Crystal, Space group, Case, Functional, Remark, Result
wurtzite GaN, -, "Ta_Ga, +1 charge state, S = 1/2, symmetry close to Cs", DFT-HSE06, -, N↑ − N↓ summed over all Ga atoms 0.12 electrons; N↑ − N↓ summed over all N atoms 0.19 electrons; N↑ − N↓ summed over all Ta atoms 0.69 electrons
β-Ga₂O₃, "C2/m, monoclinic", "Gaᵢ–N_O center, charge state +1, total spin 1/2, O site with CN = 3 (avg. O–Ga 1.87 Å), point group ≈ Cs", PBEsol on HSE06 geometries, this charge is never the stable one, N↑ − N↓ summed over all Ga atoms 0.46 electrons; N↑ − N↓ summed over all N atoms 0.00 electrons; N↑ − N↓ summed over all O atoms 0.54 electrons
3C-GaP, -, "Zn_Ga–O_P center, -1 charge state, S = 1/2, symmetry close to Cs", PBEsol on HSE06 geometries, this charge is never the stable one, N↑ − N↓ summed over all Ga atoms 0.53 electrons; N↑ − N↓ summed over all O atoms 0.10 electrons; N↑ − N↓ summed over all P atoms 0.34 electrons; N↑ − N↓ summed over all Zn atoms 0.02 electrons
Ga1 In1 O4 Zn1, "P2/m, monoclinic", "N_O–N_O center, Ga and Zn arranged in rows, -1 charge state, total spin 1/2, on two O sites, one bonded to 2 Ga and 2 Zn at 2.03 Å on average, the other to 2 Ga and 2 Zn at 2.03 Å on average, near-C1 symmetry", DFT-HSE06, -, N↑ − N↓ summed over all Ga atoms -0.01 electrons; N↑ − N↓ summed over all In atoms 0.00 electrons; N↑ − N↓ summed over all N atoms 0.84 electrons; N↑ − N↓ summed over all O atoms 0.15 electrons; N↑ − N↓ summed over all Zn atoms 0.02 electrons
HfZrO4, Pc, "Ga on Hf's site next to Y on Zr's site, polar orthorhombic phase, Hf and Zr in alternate (001) planes, charge -1, spin 1/2, about C1 symmetry", DFT-HSE06, this charge is never the stable one, N↑ − N↓ summed over all Ga atoms -0.01 electrons; N↑ − N↓ summed over all Hf atoms -0.01 electrons; N↑ − N↓ summed over all O atoms 1.03 electrons; N↑ − N↓ summed over all Y atoms 0.00 electrons; N↑ − N↓ summed over all Zr atoms -0.01 electrons